{"compound": "lone aluminum adatom at a B step on Al(111) whose edge has nickel in every second site", "method": "RPBE", "remark": "the same calculation in r2SCAN+rVV10 missed its lab check on barriers; the adatom is metastable, as it's lower once it enters or rearranges the surface; probably depends on the cell's size; the clean slab's structure differs between functionals; the added element's arrangement is assumed", "downhill hopping barrier across the step, from the upper edge [eV]": 0.157, "E_a for step descent by exchange (initial state at the upper step edge) [eV]": 0.157}